amorphous In-Ga oxide (In:Ga = 2:1), O atom (bonded to 3 Ga; to 1 In and 2 Ga without the defect; 2.16 Å from the defect) at an O vacancy (charge 0; the missing O was bonded to 2 In and 2 Ga; nearest metals In at 1.8 Å, Ga at 1.8 Å, In at 2.1 Å, Ga at 2.3 Å and Ga at 3.7 Å) | DFT (r2SCAN) (remark: such values missed their lab check; a learned potential made the glass) | ¹⁷O quadrupole coupling C_Q (eQV_zz/h) 5.53 MHz | quadrupole asymmetry parameter η 0.27
a-InGaZnO₄ (cooling rate 3 K/ps), O atom (bonded to 1 In, 1 Ga and 2 Zn; 2.79 Å from the defect) at an O vacancy holding one H (charge -1; as H on metal; the missing O was bonded to 1 In, 1 Ga and 1 Zn; nearest metals Zn at 1.7 Å, In at 2.0 Å, Ga at 2.6 Å, Ga at 3.4 Å and Ga at 3.6 Å) | HSE06 on r2SCAN geometries (remark: such values missed their lab check; a learned potential made the glass; metals trap two of the electrons, and in HSE06 such forms are almost never as stable as charge +1) | ¹⁷O quadrupole coupling C_Q (eQV_zz/h) 1.65 MHz